First-principles data

tetragonal CdAlInS4 (No. 82) by N12-SX → Γ-point frequency of the computational cell's topmost phonon branch 452.8 cm-1, ΔE_mix vs. I4/m CdIn2S4 and I4/m CdAl2S4 4.248 meV per atom
tetragonal GeSi2 (No. 119), -1.2% uniaxial strain parallel to [001] by PET-OMAD-S (machine-learned potential) → mean atomic volume 21 Å3/atom